Simulation summary

## orthorhombic WMoO₄ [Cmmm], temperature: 300
Boltzmann equation in r2SCAN+U results
average frequency-normalised phonon broadening at 300 K from r2SCAN+U Boltzmann transport calculations: 0.89 %
relative contribution of phonon coherences to the lattice thermal conductivity at 300 K (BTE, r2SCAN+U): 0.59 %

## Ra2FeWO6 [I4/mmm], temperature: 300
Boltzmann equation in r2SCAN+U results
average frequency-normalised phonon broadening at 300 K from r2SCAN+U Boltzmann transport calculations: 1.92 %
relative contribution of phonon coherences to the lattice thermal conductivity at 300 K (BTE, r2SCAN+U): 4.84 %

## trigonal NiAu₃O₆ [P3₁21], temperature: 300, grain: 50
Boltzmann equation in r2SCAN+U results
average frequency-normalised phonon broadening at 300 K from r2SCAN+U Boltzmann transport calculations: 0.96 %
relative contribution of phonon coherences to the lattice thermal conductivity at 300 K (BTE, r2SCAN+U): 2.11 %

## rhombohedral FeCrF₆ [R-3], temperature: 300
Boltzmann equation in r2SCAN+U results
average frequency-normalised phonon broadening at 300 K from r2SCAN+U Boltzmann transport calculations: 1.80 %
relative contribution of phonon coherences to the lattice thermal conductivity at 300 K (BTE, r2SCAN+U): 4.00 %

## CaCuO2 [P4/mmm], temperature: 300
Boltzmann equation in r2SCAN+U results
average frequency-normalised phonon broadening at 300 K from r2SCAN+U Boltzmann transport calculations: 3.11 %
relative contribution of phonon coherences to the lattice thermal conductivity at 300 K (BTE, r2SCAN+U): 4.05 %

## CaCuPt2O6 [Cmmm], temperature: 300
Boltzmann equation in r2SCAN+U results
average frequency-normalised phonon broadening at 300 K from r2SCAN+U Boltzmann transport calculations: 0.70 %
relative contribution of phonon coherences to the lattice thermal conductivity at 300 K (BTE, r2SCAN+U): 0.00 %

## orthorhombic CuPtO₂ [Pmna], temperature: 300
Boltzmann equation in r2SCAN+U results
average frequency-normalised phonon broadening at 300 K from r2SCAN+U Boltzmann transport calculations: 0.58 %
relative contribution of phonon coherences to the lattice thermal conductivity at 300 K (BTE, r2SCAN+U): 0.20 %

## triclinic K₂Cu₃(SeO₃)₄ [P-1], temperature: 300
Boltzmann equation in r2SCAN+U results
average frequency-normalised phonon broadening at 300 K from r2SCAN+U Boltzmann transport calculations: 5.30 %
relative contribution of phonon coherences to the lattice thermal conductivity at 300 K (BTE, r2SCAN+U): 29.00 %

## rhombohedral MgCo(CO₃)₂ [R-3], temperature: 300
Boltzmann equation in r2SCAN+U results
average frequency-normalised phonon broadening at 300 K from r2SCAN+U Boltzmann transport calculations: 1.13 %
relative contribution of phonon coherences to the lattice thermal conductivity at 300 K (BTE, r2SCAN+U): 2.77 %

## CuPdO2 [P42/mmc], temperature: 300
Boltzmann equation in r2SCAN+U results
average frequency-normalised phonon broadening at 300 K from r2SCAN+U Boltzmann transport calculations: 0.59 %
relative contribution of phonon coherences to the lattice thermal conductivity at 300 K (BTE, r2SCAN+U): 1.16 %

## monoclinic Na₄NiO₃ [Cc], temperature: 300
Boltzmann equation in r2SCAN+U results
average frequency-normalised phonon broadening at 300 K from r2SCAN+U Boltzmann transport calculations: 4.70 %
relative contribution of phonon coherences to the lattice thermal conductivity at 300 K (BTE, r2SCAN+U): 38.00 %

## tetragonal TlCuO [I-4m2], temperature: 300
Boltzmann equation in r2SCAN+U results
average frequency-normalised phonon broadening at 300 K from r2SCAN+U Boltzmann transport calculations: 9.10 %

## Zr2TiCl6 [P63/m], temperature: 300, grain: 20
Boltzmann equation in r2SCAN+U+rVV10 results
average frequency-normalised phonon broadening at 300 K from r2SCAN+U Boltzmann transport calculations: 0.66 %
relative contribution of phonon coherences to the lattice thermal conductivity at 300 K (BTE, r2SCAN+U): 0.96 %